Calculations on a (001)-oriented surface of monoclinic CuNi2B [C2/m] (non-spin-polarized) with r2SCAN yield a surface energy of 1.9 J/m2. With r2SCAN, we obtain for a (10-13)-oriented surface of hexagonal Fe3Sc2Si [P6_3/mmc] a surface energy of 2.1 J/m2.